With DFT (PBEsol), we obtain for the (110) YPdGe surface [F-43m] (t_film = 11.4 Å) a computed band gap of 0.00 eV.
With HSE06@PBE, we obtain for perovskite sodium magnesium fluoride [Pnma] a computed band gap of 9.42 eV.